r2SCAN meta-GGA gives intermetallic Ti<sub>2</sub>ZnIn (P4/mmm, #123) an interband imaginary permittivity ε″ at 0.5 eV of 27, an interband imaginary permittivity ε″ at 0.75 eV of 26, an interband imaginary permittivity ε″ at 1 eV of 30, an interband imaginary permittivity ε″ at 1.25 eV of 29, an interband imaginary permittivity ε″ at 1.5 eV of 24 and an interband imaginary permittivity ε″ at 2 eV of 18.
r2SCAN+rVV10 gives the scandium selenide Sc<sub>5</sub>Se<sub>8</sub> (C2/m, #12) an interband imaginary permittivity ε″ at 3 eV of 9.1 and an interband imaginary permittivity ε″ at 5 eV of 8.0.